Simulation summary

crystal & symmetry & method & remark & total magnetic moment per atom [μB per atom] \\
\hline
CaFe$_{2}$As$_{2}$ & P$\bar{3}$m1, No. 164 & PBEsol & not the ground state & 0.60 \\